Computed values

At the PET-OMat-S (machine-learned potential) level, hexagonal Sc4GaC2Bi (P-6m2, hexagonal) (remark: without LO-TO splitting) shows a highest-frequency Γ mode without LO–TO splitting of 518 cm^-1.
At the vdW-DF-cx level, NaK3ZrSe2S2 (Cmm2) shows a formation energy per atom of -1.27 eV/atom.
At the PBEsol level, Ru3Co3Ni (I4mm) (-1.5% biaxial strain in the (001) plane) shows an εzz (z normal to the (001) plane) of 1.646 %.
At the LDA level, trigonal ordered HfPtS1.5Se2.5 (P3m1, trigonal) (uniaxial ε_[1-100] = +2%, ε⊥ = 0) shows a calculated lowest direct bandgap of 0.941 eV.
At the MS1 level, NbCoCu4 (F-43m) (remark: doubtful: a missing or small moment may come from starting with too little spin, or none) shows a DOS within ~0.2 eV of EF of 0.404 states/eV per atom.
At the r2SCAN level, orthorhombic Pt2FePd (Imm2, orthorhombic) (remark: doubtful: it includes the strain energy of another functional's geometry) shows a formation energy per atom of -0.11 eV/atom.
According to PET-MAD-S 1.6 (machine-learned potential), La2Mo2C3 (C2/m) has a G_VRH of 57.53 GPa, a Young's modulus (Voigt–Reuss–Hill average) of 146.9 GPa, a Poisson's ratio (Voigt–Reuss–Hill average) of 0.277, a vL (polycrystal) of 5.075 km s⁻¹, a vt (polycrystal) of 2.818 km s⁻¹ and an elastic Debye temperature θD of 366.6 K.
At the HSE06 level, CaCrH6 (R-3) shows a V/N of 8.6 Å³ per atom.
According to PBEsol+D3, tetragonal ordered MgSn0.5Si0.5N2 (I-42m, tetragonal) (under 1.5 GPa) has an electron effective mass of 0.24 m_e.
At the HSE06 level, tetragonal Ba2GaNbO6 (P4/mmm, tetragonal) (-2.4% strain applied along the [100] axis) (remark: doubtful) shows an electron effective mass of 0.43 m_e.
At the HSE06 level, hexagonal Ti6CoGa2 (P-62m, hexagonal) shows a calculated energy gap of 0.00 eV.
According to PET-OMat-S (machine-learned potential), tetragonal Mn2Co4AlGe (P4/mmm, tetragonal) (+3% strain applied along the [001] axis) has a V/N of 11.7 Å³ per atom.